First-principles data

DFT (r2SCAN) predicts that an O atom (bonded to 3 In and 1 Zn; 3.13 Å from the defect) at an O vacancy (charge 0; the missing O was bonded to 3 In and 1 Zn; nearest metals Zn at 1.6 Å, In at 2.0 Å, In at 2.0 Å, In at 2.9 Å and In at 3.1 Å) in amorphous InZnO_x (In/Zn = 1/1) (remark: not checked against measurements; a learned potential made the glass; with the core hole its sign may differ) has an initial-state O 1s binding energy relative to the average for oxygen in the defect-free film of 0.24 eV and an initial-state ΔBE(O 1s) vs. the same atom without the defect of -0.01 eV.
DFT (r2SCAN) gives an O atom (bonded to 1 Ga and 2 Zn; 3.10 Å from the defect) at an O vacancy holding one H (charge -1; as H on metal; the missing O was bonded to 1 Ga and 2 Zn; nearest metals Zn at 1.2 Å, Zn at 1.8 Å, Ga at 1.9 Å, Zn at 3.3 Å and Ga at 3.8 Å) in underdense amorphous InGaZnO4 of density 5.53 g/cm³ (remark: not checked against measurements; a learned potential made the glass; it may ionize in a larger cell; metals trap two of the electrons, and in HSE06 such forms are almost never as stable as charge +1; without the cell's charged background, about 0.2 eV higher per unit of positive charge; with the core hole its sign may differ) an initial-state O 1s binding energy relative to the average for oxygen in the defect-free film of 0.28 eV and an initial-state ΔBE(O 1s) vs. the same atom without the defect of -0.08 eV.
DFT (r2SCAN) gives an O atom (bonded to 4 Zn; 2.65 Å from the defect) at an O vacancy holding two H (charge 0; as two H on metals; the missing O was bonded to 4 Zn; nearest metals Zn at 1.9 Å, Zn at 1.9 Å, Zn at 2.3 Å, Zn at 2.4 Å and Zn at 3.1 Å) in amorphous InZnO_x (In/Zn = 1/5) (remark: not checked against measurements; a learned potential made the glass; with the core hole its sign may differ) an initial-state O 1s binding energy relative to the average for oxygen in the defect-free film of 0.26 eV and an initial-state ΔBE(O 1s) vs. the same atom without the defect of 0.19 eV.
DFT (r2SCAN) predicts that an O atom (bonded to 2 Ga and 1 Zn; 1.98 Å from the defect) at an O vacancy (charge +2; the missing O was bonded to 2 Ga and 1 Zn; nearest metals Ga at 1.8 Å, Zn at 2.5 Å, Ga at 2.6 Å, Ga at 2.7 Å and Ga at 3.4 Å) in amorphous GaZnO_x (Ga/Zn = 1/1) (remark: not checked against measurements; a learned potential made the glass; includes a lasting rearrangement of the glass; without the cell's charged background, about 0.2 eV higher per unit of positive charge; with the core hole its sign may differ) has an initial-state O 1s binding energy relative to the average for oxygen in the defect-free film of 0.57 eV and an initial-state ΔBE(O 1s) vs. the same atom without the defect of 0.56 eV.
DFT (r2SCAN) gives an O atom (neighbours Ga at 1.88 Å (which has 4 O), Zn at 2.01 Å (4 O), Zn at 2.03 Å (4 O), Zn at 2.03 Å (4 O)) in amorphous GaZnO_x (Ga/Zn = 2/1) (sample 4, generated by quenching, no defect introduced) (remark: not checked against measurements; a learned potential made the glass) an initial-state O 1s binding energy relative to the average for oxygen in the defect-free film of 0.41 eV.
DFT (r2SCAN) gives an O atom (bonded to 3 In and 1 Zn; 3.57 Å from the defect) at interstitial H (charge -1; as a hydroxyl; nearest metals Zn at 2.4 Å, In at 2.5 Å, Zn at 2.6 Å, In at 2.8 Å and In at 3.1 Å) in amorphous InZnO_x (In/Zn = 2/1) (remark: not checked against measurements; a learned potential made the glass; metals trap two of the electrons, and in HSE06 such forms are almost never as stable as charge +1; includes a lasting rearrangement of the glass; without the cell's charged background, about 0.2 eV higher per unit of positive charge; with the core hole its sign may differ) an initial-state O 1s binding energy relative to the average for oxygen in the defect-free film of -0.36 eV and an initial-state ΔBE(O 1s) vs. the same atom without the defect of -0.10 eV.
DFT (r2SCAN) gives an O atom (bonded to 2 In and 2 Zn; 3.33 Å from the defect) at an O vacancy (charge 0; the missing O was bonded to 4 Zn; nearest metals Zn at 1.6 Å, Zn at 1.6 Å, Zn at 1.7 Å, Zn at 2.1 Å and Ga at 3.5 Å) in In-Ga-Zn oxide (amorphous, 5:1:6 metal atomic ratio) (remark: not checked against measurements; a learned potential made the glass; with the core hole its sign may differ) an initial-state O 1s binding energy relative to the average for oxygen in the defect-free film of -0.04 eV and an initial-state ΔBE(O 1s) vs. the same atom without the defect of -0.20 eV.
DFT (r2SCAN) gives an O atom (bonded to 3 Ga; 1.63 Å from the defect) at an O vacancy with two H 2.7 and 4.2 Å away (charge +2; as one H on metal and a hydroxyl; the missing O was bonded to 3 Ga; the metals nearest to the vacant site are Ga at 2.0 Å, Ga at 2.1 Å, Ga at 2.4 Å, Ga at 2.8 Å and Ga at 3.4 Å) in amorphous GaZnO_x (Ga/Zn = 5/1) (remark: not checked against measurements; a learned potential made the glass; without the cell's charged background, about 0.2 eV higher per unit of positive charge; with the core hole its sign may differ) an initial-state O 1s binding energy relative to the average for oxygen in the defect-free film of 0.79 eV and an initial-state ΔBE(O 1s) vs. the same atom without the defect of 0.29 eV.
DFT (r2SCAN) gives an O atom (bonded to 1 In and 2 Ga; 2.70 Å from the defect) at an O vacancy holding one H (charge +1; as H on metal; the missing O was bonded to 4 In; nearest metals In at 2.2 Å, In at 2.2 Å, In at 2.4 Å, In at 2.6 Å and In at 3.6 Å) in amorphous InGaO_x (In/Ga = 2/1) (remark: not checked against measurements; a learned potential made the glass; without the cell's charged background, about 0.2 eV higher per unit of positive charge; with the core hole its sign may differ) an initial-state O 1s binding energy relative to the average for oxygen in the defect-free film of -0.32 eV and an initial-state ΔBE(O 1s) vs. the same atom without the defect of 0.26 eV.
DFT (r2SCAN) gives an O atom (bonded to 2 In and 2 Ga; 2.49 Å from the defect) at an O vacancy holding one H (charge +1; as H on metal; the missing O was bonded to 1 In, 1 Ga and 1 Zn; nearest metals Ga at 1.8 Å, In at 2.1 Å, Zn at 2.3 Å, Ga at 3.1 Å and In at 3.7 Å) in In-Ga-Zn oxide (amorphous, 3:2:1 metal atomic ratio) (remark: not checked against measurements; a learned potential made the glass; without the cell's charged background, about 0.2 eV higher per unit of positive charge; with the core hole its sign may differ) an initial-state O 1s binding energy relative to the average for oxygen in the defect-free film of 0.45 eV and an initial-state ΔBE(O 1s) vs. the same atom without the defect of 0.48 eV.
DFT (r2SCAN) predicts that an O atom (bonded to 2 In and 2 Zn; 4.00 Å from the defect) at interstitial H (charge -1; as H on metal; nearest metals In at 1.8 Å, In at 2.0 Å, Zn at 2.5 Å, Zn at 2.7 Å and In at 2.9 Å) in In-Ga-Zn oxide (amorphous, 5:1:3 metal atomic ratio) (remark: not checked against measurements; a learned potential made the glass; usually not the lowest form at this charge; without the cell's charged background, about 0.2 eV higher per unit of positive charge; with the core hole its sign may differ) has an initial-state O 1s binding energy relative to the average for oxygen in the defect-free film of -0.23 eV and an initial-state ΔBE(O 1s) vs. the same atom without the defect of -0.21 eV.
DFT (r2SCAN) predicts that an O atom (bonded to 2 In and 1 Ga; 1.99 Å from the defect) at interstitial H (charge -1; as a hydroxyl; nearest metals Ga at 2.3 Å, In at 2.6 Å, In at 2.8 Å, Ga at 3.0 Å and In at 3.3 Å) in amorphous InGaO_x (In/Ga = 3/1) (remark: not checked against measurements; a learned potential made the glass; the structure isn't a minimum in HSE06; it may ionize in a larger cell; metals trap two of the electrons, and in HSE06 such forms are almost never as stable as charge +1; includes a lasting rearrangement of the glass; without the cell's charged background, about 0.2 eV higher per unit of positive charge; with the core hole its sign may differ) has an initial-state O 1s binding energy relative to the average for oxygen in the defect-free film of 0.12 eV and an initial-state ΔBE(O 1s) vs. the same atom without the defect of 0.44 eV.
DFT (r2SCAN) gives an O atom (bonded to 1 In and 2 Zn; 2.96 Å from the defect) at an O vacancy holding one H (charge -1; as H on metal; the missing O was bonded to 3 In and 1 Zn; nearest metals In at 1.9 Å, Zn at 2.2 Å, In at 2.3 Å, In at 2.5 Å and Ga at 3.2 Å) in In-Ga-Zn oxide (amorphous, 4:1:1 metal atomic ratio) (remark: not checked against measurements; a learned potential made the glass; it may ionize in a larger cell; metals trap two of the electrons, and in HSE06 such forms are almost never as stable as charge +1; without the cell's charged background, about 0.2 eV higher per unit of positive charge; with the core hole its sign may differ) an initial-state O 1s binding energy relative to the average for oxygen in the defect-free film of -0.86 eV and an initial-state ΔBE(O 1s) vs. the same atom without the defect of -0.12 eV.
DFT (r2SCAN) gives an O atom (of a hydroxyl; neighbours Ga at 2.02 Å (which has 3 O), Zn at 2.03 Å (5 O), Ga at 2.12 Å (5 O); H at 0.997 Å; 1.0 Å from the defect) at interstitial H (charge -1; as a hydroxyl; nearest metals Ga at 2.5 Å, Zn at 2.5 Å, Zn at 2.6 Å, Ga at 2.7 Å and In at 2.9 Å) in In-Ga-Zn oxide (amorphous, 1:3:2 metal atomic ratio) (remark: not checked against measurements; a learned potential made the glass; metals trap two of the electrons, and in HSE06 such forms are almost never as stable as charge +1; includes a lasting rearrangement of the glass; without the cell's charged background, about 0.2 eV higher per unit of positive charge; with the core hole its sign may differ) an initial-state O 1s binding energy relative to the average for oxygen in the defect-free film of 0.09 eV and an initial-state ΔBE(O 1s) vs. the same atom without the defect of 0.07 eV.
DFT (r2SCAN) predicts that an O atom (bonded to 1 Ga and 2 Zn; 3.77 Å from the defect) at an O vacancy holding one H (charge +1; as H on metal; the missing O was bonded to 4 Zn; nearest metals Zn at 2.0 Å, Zn at 2.0 Å, Zn at 2.9 Å, Zn at 2.9 Å and Zn at 3.3 Å) in In-Ga-Zn oxide (amorphous, 1:3:6 metal atomic ratio) (remark: not checked against measurements; a learned potential made the glass; without the cell's charged background, about 0.2 eV higher per unit of positive charge; with the core hole its sign may differ) has an initial-state O 1s binding energy relative to the average for oxygen in the defect-free film of -0.15 eV and an initial-state ΔBE(O 1s) vs. the same atom without the defect of 0.11 eV.
DFT (r2SCAN) gives an O atom (bonded to 4 In; 3.67 Å from the defect) at interstitial H (charge -1; as a hydroxyl; nearest metals In at 2.4 Å, In at 2.7 Å, In at 2.8 Å, In at 2.8 Å and Zn at 3.2 Å) in amorphous InZnO_x (In/Zn = 5/1) (remark: not checked against measurements; a learned potential made the glass; it may ionize in a larger cell; metals trap two of the electrons, and in HSE06 such forms are almost never as stable as charge +1; includes a lasting rearrangement of the glass; without the cell's charged background, about 0.2 eV higher per unit of positive charge; with the core hole its sign may differ) an initial-state O 1s binding energy relative to the average for oxygen in the defect-free film of 0.27 eV and an initial-state ΔBE(O 1s) vs. the same atom without the defect of 0.16 eV.